Calculated properties

DFT (PBE) predicts that orthorhombic Ti₃VSi₄ (space group Pmmm, No. 47) has a formation energy of -0.48 eV atom⁻¹.

DFT (PBE) gives orthorhombic ordered Ge₀.₇₅Sn₀.₂₅Se₀.₅Te₀.₅ (space group Pmmm, No. 47) (remark: doubtful: it includes the strain energy of another functional's geometry) a formation energy of -0.18 eV atom⁻¹.

DFT (PBE) gives orthorhombic Rb₂NaFeSi₂ (space group Ibam, No. 72) a formation energy of 0.10 eV atom⁻¹.

DFT (PBEsol) gives monoclinic TiMo₅N₆ (space group C2/m, No. 12) a formation energy of -0.85 eV atom⁻¹.

MACE-MPA-0 (machine-learned potential) gives orthorhombic Cd₃Cu₅O₈ (space group Imm2, No. 44) (remark: doubtful: it includes the strain energy of another functional's geometry) a formation energy of -0.69 eV atom⁻¹.

DFT (PBEsol) predicts that tetragonal KLaZr₂Se₆ (space group P4/mmm, No. 123) has a formation energy of -1.34 eV atom⁻¹.

DFT (PBEsol) gives HfW (space group P4/mmm) a formation energy of 0.34 eV atom⁻¹.

DFT (PBEsol) gives orthorhombic aluminum tantalate (AlTaO₄) (space group Pnc2, No. 30) a formation energy of -2.96 eV atom⁻¹.

DFT (PBEsol) predicts that NbNiCo2 (space group P4/mmm) has a formation energy of -0.25 eV atom⁻¹.

DFT (PBEsol) gives orthorhombic aluminum thiophosphate (AlPS₄) (space group I222, No. 23) (remark: doubtful: it includes the strain energy of another functional's geometry) a formation energy of -0.59 eV atom⁻¹.

PET-OMAD-S (machine-learned potential) gives monoclinic ordered InP₀.₆As₀.₄ (space group Cm, No. 8) a formation energy of -0.20 eV atom⁻¹.

DFT (PBE) gives orthorhombic ErV₆Sn₆ (space group Cmcm, No. 63) a formation energy of -0.22 eV atom⁻¹.

LAK predicts that SnW2SiO8 (space group Imm2) (remark: doubtful: it includes the strain energy of another functional's geometry) has a formation energy of -2.02 eV atom⁻¹.

MACE-MPA-0 (machine-learned potential) predicts that monoclinic ordered Sn₀.₅GeSi₁.₅N₄ (space group Pm, No. 6) has a formation energy of -0.50 eV atom⁻¹.

DFT (LDA) predicts that rhombohedral PbZnTe₂ (space group R3̄m, No. 166) has a formation energy of -0.24 eV atom⁻¹.

DFT (LDA) predicts that Pb3Ge3WO12 (space group R3) (remark: doubtful: it includes the strain energy of another functional's geometry) has a formation energy of -1.85 eV atom⁻¹.